Simulation summary

At the r2SCAN + spin-orbit coupling level, Ba2 C6 Mg1 N6 O6 [R-3] shows a valence-band spin splitting of 0.00 meV, a valence-band spin-splitting coefficient α of 0.00 eV Å, a spin splitting of the conduction band of 0.00 meV and a conduction-band spin-splitting constant α of 0.00 eV Å.

At the r2SCAN+rVV10 shifted to the HSE06 gap level, Ac1 K3 Pr2 Se6 [C2/m] (remark: 4f levels left out) shows a direct-transition absorption onset at α = 1 × 10⁴ cm⁻¹ of 3.27 eV, a computed E_onset − E_g of 0.42 eV, a direct-transition absorption onset at α = 10 × 10⁴ cm⁻¹ of 3.42 eV, a direct contribution to the absorption coefficient at 589 nm of 0.00 per μm and a η_max of an ideal 0.5 μm thick solar cell (direct transitions only) of 2.1 %.

At the r2SCAN+rVV10 level, natron (Na₂CO₃·10H₂O) shows a mean atoms-in-molecules (AIM) charge on Na of 0.90 e, a mean atoms-in-molecules (AIM) charge on H of 0.62 e, a mean atoms-in-molecules (AIM) charge on C of 2.34 e and a mean atoms-in-molecules (AIM) charge on O of -1.28 e.

According to r2SCAN+rVV10, Ag1 Cl6 Na2 Sb1 [R3] has a V_zz(Ag) of 0.45 ×10²¹ V/m², a (V_xx − V_yy)/V_zz at the Ag site of 0.00, a V_zz(Sb) of 0.24 ×10²¹ V/m², a (V_xx − V_yy)/V_zz at the Sb site of 0.00, a size of the Sb NMR quadrupolar coupling C_Q of 3.19 MHz and a maximum antimony nuclear quadrupole resonance (NQR) frequency of 0.958 MHz.

At the r2SCAN level, Ba2PdCrO6 [P-3m1] shows a mean atoms-in-molecules (AIM) charge on Ba of 1.65 e, a mean atoms-in-molecules (AIM) charge on Pd of 1.33 e, a mean atoms-in-molecules (AIM) charge on Cr of 1.98 e and a mean atoms-in-molecules (AIM) charge on O of -1.10 e.

According to r2SCAN+U, Nb1 O6 Sr2 V1 [C2/m] has a computed energy gap of 0.87 eV.

According to r2SCAN, Hf1 P1 Ti3 [Pnma] has a net spin moment of 0.00 μB per atom.

According to r2SCAN, Sc5Re8Si12 [Amm2] has an E_form of -0.64 eV atom⁻¹.

At the HSE06 level, cubic perovskite RbHgF3 [Pm-3m] shows a computed energy gap of 2.33 eV.

According to r2SCAN+rVV10, Ca3 In1 P1 [C2/m] has a perceptual lightness L* of 71, a redness (a*) of -3, a b* of 2 and a C*_ab of 3.

At the r2SCAN level, Al1 V5 W4 [P4/mmm] shows a slope of ln(magnetic moment) vs. ln(volume) of 10.5 and a bulk modulus (K) of 213 GPa.

At the r2SCAN level, HfCoZn [Cmcm] shows a plasma frequency ω_p of 4.55 eV, a r.m.s. Fermi speed of 5.06 ×10⁵ m/s, a resistivity–mean free path product (ρλ) of 12.9 ×10⁻¹⁶ Ω m², a minimum plasma frequency of 3.40 eV, a maximum plasma frequency of 5.55 eV and a resistivity–mean free path product along the best axis of 9.38 ×10⁻¹⁶ Ω m².

According to r2SCAN, Bi1 O6 Pb2 Ta1 [R-3] has a first-neighbor distance r(Ta–O) of 2.00 Å, a first-neighbor distance r(Bi–O) of 2.37 Å and a first-neighbor distance r(Pb–O) of 2.57 Å.

At the r2SCAN+rVV10 level, As3 La6 P1 Se2 [C2/m] shows a K_0 of 75 GPa.

According to r2SCAN+U, Cr3 Mn3 O8 [C2/m] has a m* of holes at 2° from the normal to (100) of 6.1 m₀, a valence-band hole effective mass at an angle of 2° to c of 9.0 m₀ and a m_h* along b of 20 m₀.

According to r2SCAN, Ag1 Mg1 Pt1 [C2/m] has a perceptual lightness L* of 84, a redness (a*) of -2, a b* of 8 and a C*_ab of 8.

According to r2SCAN+rVV10, Cs1 S4 Sb2 [P-1] has an E(VB) − E(VB−1) of 0.36 eV.

At the r2SCAN+rVV10 level, BaLaCuSe2S [Cmcm] shows a second-order elastic constant C44 of 21.4 GPa, a second-order elastic constant C55 of 31.9 GPa and a second-order elastic constant C66 of 38.1 GPa.

According to r2SCAN+U, Ag1 Br6 Li1 Pu1 [P-31c] has a centre of gravity of the occupied Br 4p states with respect to the top of the valence band of -1.89 eV.

According to r2SCAN, Ir3 Ti5 [P6₃/mcm] has a ρλ along the worst axis of 27.9 ×10⁻¹⁶ Ω m² and a transport spin polarisation of 3 %.

At the r2SCAN level, In3 Pd1 Sr2 [Cm] shows a plasma frequency ω_p of 3.28 eV, a r.m.s. Fermi speed of 6.01 ×10⁵ m/s, a resistivity–mean free path product (ρλ) of 30.9 ×10⁻¹⁶ Ω m², a minimum plasma frequency of 2.25 eV, a maximum plasma frequency of 3.77 eV and a resistivity–mean free path product along the best axis of 21.5 ×10⁻¹⁶ Ω m².

At the r2SCAN level, Bi2 In8 Sn1 [Immm] shows an interband ε_2 at 0.5 eV of 161, an interband ε_2 at 0.75 eV of 110, an interband ε_2 at 1 eV of 83, an interband ε_2 at 1.25 eV of 69, an interband ε_2 at 1.5 eV of 51 and an interband ε_2 at 2 eV of 23.

According to r2SCAN, Ga3 Pd4 [R-3] has a K_0 of 150 GPa.

According to r2SCAN+rVV10, C₂₀H₃₀N₈O₈ [P-1] has a m*_DOS (electrons) of 13 m₀, a N_c at 300 K of 1.1e+21 cm^-3, a gap to the next-higher conduction band of 0.00 eV, a hole effective mass m_p* of 2.8 m₀, a valence band DOS mass of 4.2 m₀ and a 300 K effective density of valence-band states N_V of 2.2e+20 cm^-3.